Crystal & Symmetry & System & Theory & Remark & Result \\
\hline
step Hf(CH$_{3}$O)* + H* ⟶ CH$_{3}$OH* + Hf* on the mixed Hf/N-terminated HfN(100) slab & - & - & RPBE//rev-vdW-DF2 & this method puts whole depositions too far uphill & energy change of the surface reaction, each species adsorbed on its own 2.20 eV \\
an O vacancy holding one H in amorphous In-Sn-Zn oxide (In:Sn:Zn = 1:1:1) & - & mean over sites & DD-PBE0 & a learned potential made the glass; not checked against measurements; leaves out levels buried in the valence band, so may be too shallow; some of its traps are shallow in r2SCAN, and may ionise in a larger cell & E$_{KS}$ − E$_{CBM}$ for the filled defect level, q = -1 -1.32 eV \\
gas-phase reaction Cu(dmap)2 + CH$_{3}$ → Cu(CH$_{3}$N(CH$_{3}$)CH$_{2}$C(CH$_{3}$)O)(dmap) + CH$_{4}$ & - & dmap: 1-dimethylamino-2-propoxide & r2SCAN-D4//ωB97X-D3(BJ) & the same calculation in ωB97M-V missed its lab check on transition metals' reaction enthalpies & ΔH of reaction at 298 K -120.9 kJ mol⁻¹ \\
Mo & Im$\bar{3}$m, No. 229 & decohesion at a (100) layer of aluminum atoms substituting for molybdenum, Al in the uncleaved crystal, Al areal density 2.52 nm⁻², i.e. 1 per 4 primitive 2D cells, uncharged cell, interlayer spacing 1.58 Å at the cut & r2SCAN & r2SCAN probably overstates the clean faces' magnetism & partial charge on aluminum from Bader analysis 1.02 e; minimum Al-Mo distance 2.754 Å; dilation normal to the plane of the sheet -0.01 Å \\
the reactant complex of the gas-phase reaction Mo(N(CH3)2)4 + Si(OH)(NH2)3 → Mo(OSi(NH2)3)(N(CH3)2)3 + HN(CH3)2 & - & singlet; second reactant: a molecular model of a silanol on nitride; surface modeled: silicon nitride & r2SCAN-D4//ωB97X-D3(BJ) & not checked against measurements; spin-contaminated & ΔH(298 K) relative to separated reactants -35.6 kJ mol⁻¹ \\
amorphous 3:2:1 indium-gallium-zinc oxide & - & O atom (neighbours Ga at 1.87 Å (which has 4 O), Zn at 1.91 Å (3 O), In at 2.18 Å (5 O), In at 2.48 Å (6 O); 2.47 Å from the defect) at an O vacancy (charge +2; the missing O was bonded to 2 In, 1 Ga and 1 Zn; nearest metals In at 2.3 Å, In at 2.3 Å, Ga at 2.3 Å, Zn at 2.4 Å and Ga at 3.6 Å) & LAK with a full core hole on r2SCAN geometries & such values missed their lab check; a learned potential made the glass; includes a lasting rearrangement of the glass & O K-edge XANES onset shift (same atom, with defect minus without) 0.06 eV; O K-edge absorption centroid shift relative to the same atom without the defect 0.00 eV \\
gaseous Ga(NMe3) & - & name: (trimethylamine)gallium & binary-encounter-Bethe (BEB) theory on G0W0 levels//ωB97X-D3(BJ) & this method missed its lab check & peak value of the total electron ionisation cross-section Q$_{ion}$ 16.1 Å² \\
(110) NiF$_{2}$ & - & reaction Ni(HCOO)2* → Ni vacancy + Ni(HCOO)2(g) at a top Ni atom (originally bonded to 5 F), 1.20 nm² surface cell & rev-vdW-DF2//r2SCAN+rVV10 & not checked against measurements; another spin state is close in energy & energy cost of releasing the etch product from the surface into the gas phase 4.68 eV \\
thermal ALD of TiSi on Si-terminated TiSi(210) (axes b < c < a) from TiI4, then SiH3Cl & - & doses: 10 Pa for 2 s then 100 Pa for 10 s, with 5 s purges & a mean-field microkinetic model on optB88-vdW//rev-vdW-DF2 (worse than guessing on published processes) & this model missed its lab check; some by-products' volatility is assumed; no growth of TiSi; that may be false, as this functional puts deposition too far uphill & net Si growth per cycle at 100 °C 0.00 atoms/nm²; net Ti growth per cycle at 100 °C 0.00 atoms/nm²; net Si growth per cycle at 200 °C 0.00 atoms/nm²; net Ti growth per cycle at 200 °C 0.00 atoms/nm²; net Si growth per cycle at 300 °C 0.00 atoms/nm²; net Ti growth per cycle at 300 °C 0.00 atoms/nm² \\
nonpolar orthorhombic Pbcn polymorph of HfO$_{2}$ at an Al cation fraction of 12.5% and a compensating O-vacancy site fraction of 3.12% & - & ε$_{xx}$ = ε$_{yy}$ = -2% referred to the polar phase's (001) plane, this phase's own lowest-energy orientation, one SQS realization, Hf$_{28}$Al$_{4}$O$_{62}$ & r2SCAN+rVV10 & not checked against measurements; a more distorted form of the stress-free polar phase is lower & energy above the polar Pca2_1 film -22.1 meV per formula unit \\
Zn-on-Hf substitutional defect near the amorphous HfO$_{2}$/amorphous In$_{3}$GaZn$_{2}$O$_{8}$ heterointerface & - & distance to interface 1 = 2.0 Å, in a-HfO$_{2}$, O coordination number 8 & TASK & one site in one model; a metastable level in HSE06; includes a wider rearrangement of the stack; involves a charge at which the stack's own anions bond to each other; not converged with the cell's size; the same calculation in HSE06 missed its lab check & thermodynamic charge-state transition energy (0/-1) measured from the valence band top of amorphous In$_{3}$GaZn$_{2}$O$_{8}$ 0.45 eV \\
fluorinated β-Ga$_{2}$O$_{3}$(010) with 11.6 F/nm² & - & ligand transfer F* + TiCl4 → Cl* + TiFCl3, which hands Cl to a top Ga atom (originally bonded to 3 F and 2 O; already with 2 Cl in place of as many F), 1.37 nm² surface cell & HSE06-D3(BJ)//r2SCAN+rVV10 & r2SCAN+rVV10 missed its lab check on barriers; no saddle was found; the ligand ends on another atom; the surface is metastable, as it has a lower form & intrinsic activation energy (relative to the adsorbed reactant) 0.78 eV \\
ZrO$_{2}$:V,N (antipolar Pbca, V = 3.12% of cations, N = 1.56% of anions) & - & zero stress, one Zr$_{31}$VO$_{63}$N special quasirandom structure (SQS) & r2SCAN+rVV10 & - & effective coordination of N atoms 1.0; average length of bonds to N 1.632 Å \\
amorphous 1:3:6 indium-gallium-zinc oxide & - & Zn atom (neighbours O at 1.89, 1.95 and 2.02 Å; H at 1.71 Å; nearest metal Zn at 2.86 Å; 1.71 Å from the defect) at interstitial H (charge -1; as H on metal; nearest metals Zn at 1.7 Å, Zn at 1.8 Å, Zn at 1.9 Å, Zn at 2.4 Å and Ga at 3.1 Å) & r2SCAN & not checked against measurements; a learned potential made the glass; usually not the lowest form at this charge; includes a lasting rearrangement of the glass; without the cell's charged background, about 0.2 eV higher per unit of positive charge; with the core hole its sign may differ & Zn 1s XPS binding energy shift (initial-state approximation) referenced to the mean of all Zn sites in the defect-free film 0.59 eV; defect-induced initial-state shift in the Zn 1s binding energy of the same atom 0.24 eV \\
gas-phase reaction MoO2Br2 + Si(NH2)4 → MoO2(NH2)Br + SiBr(NH2)3 & - & second reactant: a molecular model of an amino group; surface modeled: silicon nitride & transition-state theory with Eckart tunneling on PBE0-D3(BJ)//ωB97X-D3(BJ) (ωB97X-V for some structures) & not checked against measurements; the pair has a much lower bound form, so the molecule may stay on the site instead; another of the model's groups binds in the highest saddle, which may lie too low; a lower saddle may exist; overstated, as the saddle lies below the reactants & base-10 logarithm of the limiting high-pressure rate constant k$_{∞}$ in cm³ molecule⁻¹ s⁻¹ at 100 °C -15.4; base-10 logarithm of the limiting high-pressure rate constant k$_{∞}$ in cm³ molecule⁻¹ s⁻¹ at 200 °C -15.7; base-10 logarithm of the limiting high-pressure rate constant k$_{∞}$ in cm³ molecule⁻¹ s⁻¹ at 300 °C -15.8; base-10 logarithm of the limiting high-pressure rate constant k$_{∞}$ in cm³ molecule⁻¹ s⁻¹ at 400 °C -15.9 \\
BH$_{3}$* → BH$_{2}$* + H* on Ru(0001) precovered with 1.3 hfac nm⁻² & - & 1.59 nm² cell, hfac: hexafluoroacetylacetonate & optB88-vdW//rev-vdW-DF2 & the same calculation in rev-vdW-DF2 missed its lab check on clean surfaces' barriers; any barrier to entering the layer is left out & E$_{a}$,app (from the gas-phase reactant) -2.50 eV \\
amorphous InGaO_x (In/Ga = 3/1) & - & O atom (bonded to 3 In; to 4 In without the defect; 3.35 Å from the defect) at interstitial H (charge -1; as a hydroxyl; nearest metals In at 2.6 Å, In at 2.6 Å, In at 3.0 Å, In at 3.0 Å and Ga at 3.2 Å) & r2SCAN & not checked against measurements; a learned potential made the glass; it may ionize in a larger cell; metals trap two of the electrons, and in HSE06 such forms are almost never as stable as charge +1; includes a lasting rearrangement of the glass; without the cell's charged background, about 0.2 eV higher per unit of positive charge; with the core hole its sign may differ & O 1s XPS binding energy shift (initial-state approximation) referenced to the mean of all O sites in the defect-free film -0.05 eV; defect-induced initial-state shift in the O 1s binding energy of the same atom -0.52 eV \\
alpha-GaN & - & F$_{i}$-Sn$_{Ga}$, charge +1, spin 1/2, about C1 symmetry, nucleus: Ga with 4 N at 1.95 to 1.96 Å, 2.68 Å from the atom with the most spin & PBEsol on HSE06 geometries & the isotropic part lacks core polarization & ⁶⁹Ga isotropic hyperfine coupling -15.0 MHz; ⁶⁹Ga anisotropic hyperfine parameter b (A∥ = a + 2b) 0.90 MHz \\
amorphous 2:1:3 indium-gallium-zinc oxide & - & In atom (bonded to 5 O and 1 H; to 6 O without the defect; 2.12 Å from the defect) at an O vacancy holding one H (charge -1; as H on metal; the missing O was bonded to 1 In and 3 Zn; nearest metals Zn at 2.0 Å, Zn at 2.2 Å, In at 2.2 Å, Zn at 2.4 Å and Zn at 3.2 Å) & HSE06 on r2SCAN geometries & such values missed their lab check, which had only other elements; a learned potential made the glass; it may ionize in a larger cell; metals trap two of the electrons, and in HSE06 such forms are almost never as stable as charge +1 & ¹¹⁵In quadrupolar coupling constant C_Q -188 MHz \\
bilayer of GaSe-type GaInS2 (S-In-Ga-S from the bottom) on HfSe2 in AbC AccA stacking & - & anion positions in capital letters, lowest plane first, strained to remove the lattice mismatch & rev-vdW-DF2 with spin-orbit coupling & not checked against measurements & vacuum-aligned VBM at Γ (upper-side vacuum) -5.175 eV; layer 1 character of the valence-band maximum (bottom layer = 1) 100 %; layer 2 character of the valence-band maximum (bottom layer = 1) 0.00 %; conduction band minimum at M relative to the top vacuum level -4.876 eV; layer 1 contribution to the CBM (layers counted from the bottom) 99 %; layer 2 contribution to the CBM (layers counted from the bottom) 1 % \\
4H-SiC & - & O$_{i}$-Cl$_{C}$, 4H host, defect with charge 0 and Cs point-group symmetry & PBEsol at r2SCAN's lattice & - & average distance between the defect O atom and 2 neighboring Si atoms 1.705 Å \\
diffusion of the pair of substitutional C and a vacancy on Si sites in bulk MnP-type NiSi & - & - & r2SCAN & not checked against measurements & migration energy 0.84 eV \\
aqueous conversion of [Co(C3H4N2)2(OH)(H2O)3]⁺ (octahedral, quartet, ligand bound by 2 ring N, protonated at ring N ×2) to [Co(C3H3N2)(C3H4N2)(H2O)4]⁺ (octahedral, quartet, ligand bound by 2 ring N, protonated at ring N) & - & balanced by liquid water; ligand, in any protonation state: pyrazole & LC-ωPBE-D3(BJ)/SMD//B3LYP-D4 with no outer waters & not checked against measurements & standard Gibbs free energy change at 25 °C 0.8 kJ mol⁻¹ \\
amorphous Al2O3 between TaN(001) electrodes with 4.8 more O per nm² & - & Ta atom (bonded to 1 O at 1.77 Å and 5 N at 2.12 to 2.38 Å; bonded to the added O; in the electrode's outer plane) at interstitial O (2.0 Å into the amorphous Al2O3 from the electrode's outer plane) in a stack & LAK ΔSCF on r2SCAN geometries & atoms' shifts narrowly missed their lab check; one small model of the interface; the stack has a lower, rebuilt form; includes a wider rearrangement of the stack; atoms move off their sites & Fermi-referenced Ta 4f binding energy of the solid minus the vacuum-referenced value for TaF$_{5}$ gas -10.80 eV; Ta 4f XPS chemical shift from the mean line of the electrode interior in the defect-free stack 0.84 eV \\
the reaction Hf(CH3O)(MeCp)* → Hf(MeCp)* + CH3O* on Si-terminated HfSi(210) (axes b < c < a) & - & - & rev-vdW-DF2 & this method puts whole depositions too far uphill & energy change of the surface reaction, each species adsorbed on its own 1.05 eV \\
amorphous InZnO_x (In/Zn = 2/1) & - & In atom (bonded to 6 O; 3.67 Å from the defect) at an O vacancy (charge +2; the missing O was bonded to 2 In and 2 Zn; nearest metals Zn at 2.1 Å, In at 2.4 Å, Zn at 2.5 Å, In at 2.7 Å and In at 3.2 Å) & LAK on r2SCAN geometries & such values missed their lab check, which had only other elements; a learned potential made the glass & ¹¹⁵In quadrupolar coupling constant C_Q 108 MHz \\
reactant complex of the gas-phase protolysis MoH2Cp2 + CH3CH2OH → MoH(CH3CH2O)Cp2 + H2 & - & spin-zero state & ωB97X-D3(BJ) & - & ΔS with respect to the free reactants at 298 K and 1 bar -147.3 J/(mol K); overall charge on the first reactant's atoms by Hirshfeld (stockholder) partitioning 0.08 e \\
HCHO* → CH$_{2}$* + O* on Ir(111) precovered with 1.9 hfac nm⁻² & - & 1.61 nm² cell, hfac: hexafluoroacetylacetonate & harmonic transition-state theory on r2SCAN+rVV10//rev-vdW-DF2 & the same calculation in rev-vdW-DF2 missed its lab check on clean surfaces' barriers & base-10 logarithm of the forward reaction rate constant in s⁻¹ at 200 °C 1.3; base-10 logarithm of the forward reaction rate constant in s⁻¹ at 300 °C 3.4; base-10 logarithm of the forward reaction rate constant in s⁻¹ at 400 °C 4.9; common logarithm of the rate constant of the back reaction in s⁻¹ per site, at 300 °C and unit coverages 1.7 \\
amorphous InZnO_x (In/Zn = 1/1) & - & In atom (bonded to 5 O; 3.95 Å from the defect) at an O vacancy holding one H (charge +1; as H on metal; the missing O was bonded to 1 In and 3 Zn; nearest metals Zn at 2.0 Å, In at 2.2 Å, Zn at 2.3 Å, In at 3.0 Å and Zn at 3.1 Å) & LAK on r2SCAN geometries & such values missed their lab check, which had only other elements; a learned potential made the glass; includes a lasting rearrangement of the glass & ¹¹⁵In quadrupolar coupling constant C_Q 160 MHz \\
2H-AlN & - & N$_{i}$-N$_{i}$, charge +1, spin 1/2, about C1 symmetry, nucleus: Al with 4 N at 1.87 to 1.88 Å, 2.66 Å from the atom with the most spin & r2SCAN on HSE06 geometries & the isotropic part lacks core polarization & ²⁷Al isotropic hyperfine coupling constant 17.0 MHz; b(²⁷Al) = (A$_{∥}$ − A$_{iso}$)/2 1.90 MHz \\
(001)-(2×1) surface of Si, clean away from the reaction site & - & reaction CH3* + H* → CH4(g) (recombinative desorption) at facing atoms of two dimer rows (Ge-CH3 and Ge-H), 2.36 nm² surface cell & RPBE//r2SCAN+rVV10 & r2SCAN+rVV10 missed its lab check on barriers; a bare dimer is flat rather than buckled in some state; a state with two lone dangling bonds may have a lower, spin-polarized form & ΔE‡ 2.16 eV \\
polar orthorhombic (Pca21) Hf$_{0.5}$Zr$_{0.5}$O$_{2}$ with Er on 6.25% of the cation sites and compensating vacancies on 1.56% of the O sites & - & Hf$_{15}$Zr$_{15}$Er$_{2}$O$_{63}$ SQS (one configuration), (001) film strained biaxially by -2%, collective polarization reversal, anions crossing the cation planes, Pbcm-mediated & LDA & the same calculation in r2SCAN+rVV10 missed its lab check; real films switch at far lower fields & forward intrinsic coercive field (maximum-slope estimate from the switching path) 19.9 MV/cm; intrinsic E$_{c}$ from the steepest slope of the path (backward) 18.5 MV/cm \\